Within AM05, the Au₃Ag₈ (100) surface (C2/m) (slab thickness = 4.4 Å) (remark: doubtful) is found to have an electronic density of states near the Fermi level (within about 0.2 eV) of 0.321 states/eV per atom.
Within r2SCAN+SOC, substitutional Li on the In site in NaCl-type InSe (site fraction 1/16) is found to have an electronic density of states near the Fermi level (within about 0.4 eV) of 0.382 states/eV per atom.
Within HSE06, the Y₅ScCu₄ (110) surface (P4/mmm) (slab thickness = 4.8 Å) is found to have a work function Φ of 2.99 eV.
the Ti₂Te₃ (010) surface (C2/m) (slab thickness = 7.5 Å) was studied in PET-MAD-S 1.6 (machine-learned potential), where its surface energy γ equals 0.74 J m-2.
Within LDA, a two-dimensional (2D) nanosheet of Hf₃SnS₈ (P2/m) (number of layers: 2) is found to have a calculated VBM–CBM gap of 0.65 eV.
Within r2SCAN, double perovskite La₂NiPtO₆ is found to have a highest spin moment of any atom of 1.619 μ_B.
Within r2SCAN, PbTaNbV2O11 (R3m) is found to have an onset energy of strong light absorption (abs. coeff. 10/μm) of 3.550 eV, a reflectivity R(λ = 589 nm) of 16.48 %, a real refractive index (589 nm) of 2.367, an optical extinction coefficient at a wavelength of 589 nm of 0.000, a real refractive index (193 nm) of 1.952 and an optical extinction coefficient at a wavelength of 193 nm of 1.324.
the Nb₃WC₄ (11-20) surface (R-3m) (slab thickness = 7.8 Å) was studied in HSE06, where its calculated VBM–CBM gap equals 0.00 eV.
Within rev-vdW-DF2, a neutral Ti self-interstitial in TiPt₄S₄Se₆ (P3m1) (45-atom supercell) is found to have an electronic density of states near the Fermi level (within about 0.4 eV) of 0.411 states/eV per atom.
Within SevenNet-l3i5 (machine-learned potential), substitutional P on the S site (5-fold site) in RbUCuS₃ (Cmcm) (site fraction 1/18) is found to have a substitutional energy of 1.63 eV.
ScPd₇As₂ (I4/mmm) was studied in PET-OMat-S (machine-learned potential), where its V/N equals 16.7 A^3/atom.
Within r2SCAN+SOC, Sc₄Ru₃Ga (R-3m) is found to have an electronic density of states near the Fermi level (within about 0.2 eV) of 0.479 states/eV per atom.